At the r2SCAN+rVV10 level, UCl₂F₂ in C2/m shows a mean net atomic charge of U from Bader analysis of 2.63 e, a mean net atomic charge of Cl from Bader analysis of -0.63 e and a mean net atomic charge of F from Bader analysis of -0.68 e.

At the r²SCAN level, BaPd₆Ga₄ in P6̄m2 shows a mean net atomic charge of Ba from Bader analysis of 1.23 e, a mean net atomic charge of Pd from Bader analysis of -0.46 e and a mean net atomic charge of Ga from Bader analysis of 0.39 e.

At the r2SCAN+rVV10 level, Be₂NpI₈ in C2/m shows a mean net atomic charge of Be from Bader analysis of 1.61 e, a mean net atomic charge of Np from Bader analysis of 1.89 e and a mean net atomic charge of I from Bader analysis of -0.64 e.

At the r²SCAN level, Sc₈C₃S₄F in R3̄m shows a mean net atomic charge of Sc from Bader analysis of 1.70 e, a mean net atomic charge of C from Bader analysis of -2.26 e, a mean net atomic charge of S from Bader analysis of -1.48 e and a mean net atomic charge of F from Bader analysis of -0.92 e.

According to r²SCAN, CrSn₂ in Fddd has a mean net atomic charge of Cr from Bader analysis of 0.43 e and a mean net atomic charge of Sn from Bader analysis of -0.21 e.

At the r²SCAN level, BaAu11Sn in C2/m shows a mean net atomic charge of Ba from Bader analysis of 1.41 e, a mean net atomic charge of Au from Bader analysis of -0.21 e and a mean net atomic charge of Sn from Bader analysis of 0.86 e.

At the r²SCAN level, Mg₂MoPt₉ in P4/mmm shows a mean net atomic charge of Mg from Bader analysis of 1.66 e, a mean net atomic charge of Mo from Bader analysis of 1.30 e and a mean net atomic charge of Pt from Bader analysis of -0.51 e.

At the r2SCAN+rVV10 level, AgMn2InTe4 in I-42m shows a mean net atomic charge of Ag from Bader analysis of 0.15 e, a mean net atomic charge of Mn from Bader analysis of 0.96 e, a mean net atomic charge of In from Bader analysis of 0.85 e and a mean net atomic charge of Te from Bader analysis of -0.73 e.

According to r²SCAN, Ag₂In₈Sn₃ in C2/m has a mean net atomic charge of Ag from Bader analysis of -0.54 e, a mean net atomic charge of In from Bader analysis of 0.21 e and a mean net atomic charge of Sn from Bader analysis of -0.19 e.

At the r2SCAN+rVV10 level, C4H12BKO12Sr in P1 shows a mean net atomic charge of K from Bader analysis of 0.89 e, a mean net atomic charge of Sr from Bader analysis of 1.71 e, a mean net atomic charge of H from Bader analysis of 0.53 e, a mean net atomic charge of B from Bader analysis of 2.42 e, a mean net atomic charge of C from Bader analysis of 1.12 e and a mean net atomic charge of O from Bader analysis of -1.32 e.

According to r²SCAN, Rh₆Ga₂B in Fm3̄m has a mean net atomic charge of Rh from Bader analysis of -0.28 e, a mean net atomic charge of Ga from Bader analysis of 0.70 e and a mean net atomic charge of B from Bader analysis of 0.29 e.

According to r²SCAN, ordered SrMg₂Ge₁.₅Si₀.₅ in P4̄m2 has a mean net atomic charge of Sr from Bader analysis of 1.37 e, a mean net atomic charge of Mg from Bader analysis of 1.50 e, a mean net atomic charge of Ge from Bader analysis of -2.37 e and a mean net atomic charge of Si from Bader analysis of -1.65 e.

At the r2SCAN+rVV10 level, Ba₂Mg₂As₃ in C2/m shows a mean net atomic charge of Ba from Bader analysis of 1.32 e, a mean net atomic charge of Mg from Bader analysis of 1.57 e and a mean net atomic charge of As from Bader analysis of -1.92 e.

At the r²SCAN level, Zr₃Pt in Pm3̄n shows a mean net atomic charge of Zr from Bader analysis of 0.87 e and a mean net atomic charge of Pt from Bader analysis of -2.61 e.

According to r²SCAN, KCaSiO3(OH) in P21 has a mean net atomic charge of K from Bader analysis of 0.83 e, a mean net atomic charge of Ca from Bader analysis of 1.65 e, a mean net atomic charge of H from Bader analysis of 0.62 e, a mean net atomic charge of Si from Bader analysis of 3.29 e and a mean net atomic charge of O from Bader analysis of -1.60 e.

At the r²SCAN level, FePd8 in I4/mmm shows a mean net atomic charge of Fe from Bader analysis of 0.90 e and a mean net atomic charge of Pd from Bader analysis of -0.11 e.

According to r2SCAN+rVV10, ordered Bi₂Te₂.₅Se₀.₅ in C2/m has a mean net atomic charge of Bi from Bader analysis of 0.82 e, a mean net atomic charge of Te from Bader analysis of -0.49 e and a mean net atomic charge of Se from Bader analysis of -0.81 e.

At the r²SCAN level, TaIrAl in I4mm shows a mean net atomic charge of Ta from Bader analysis of 0.53 e, a mean net atomic charge of Ir from Bader analysis of -2.00 e and a mean net atomic charge of Al from Bader analysis of 1.46 e.

According to r²SCAN, Cs₂AgCaF₆ in P4/mmm has a mean net atomic charge of Cs from Bader analysis of 0.91 e, a mean net atomic charge of Ag from Bader analysis of 1.23 e, a mean net atomic charge of Ca from Bader analysis of 1.67 e and a mean net atomic charge of F from Bader analysis of -0.79 e.

At the r²SCAN level, Sc₄CoAl in F4̄3m shows a mean net atomic charge of Sc from Bader analysis of 1.16 e, a mean net atomic charge of Co from Bader analysis of -2.73 e and a mean net atomic charge of Al from Bader analysis of -1.69 e.

At the r²SCAN level, YPdPtAl in P3̄m1 shows a mean net atomic charge of Y from Bader analysis of 1.80 e, a mean net atomic charge of Pd from Bader analysis of -1.51 e, a mean net atomic charge of Pt from Bader analysis of -1.96 e and a mean net atomic charge of Al from Bader analysis of 1.67 e.

At the r2SCAN+rVV10 level, K₂PtAs₂ in Cmcm shows a mean net atomic charge of K from Bader analysis of 0.78 e, a mean net atomic charge of Pt from Bader analysis of -0.55 e and a mean net atomic charge of As from Bader analysis of -0.50 e.

At the r²SCAN level, Zr₆CuC₄ in Cmcm shows a mean net atomic charge of Zr from Bader analysis of 1.71 e, a mean net atomic charge of Cu from Bader analysis of -1.79 e and a mean net atomic charge of C from Bader analysis of -2.11 e.

According to r²SCAN, FeSbTe in P2₁/c has a mean net atomic charge of Fe from Bader analysis of 0.09 e, a mean net atomic charge of Sb from Bader analysis of 0.16 e and a mean net atomic charge of Te from Bader analysis of -0.25 e.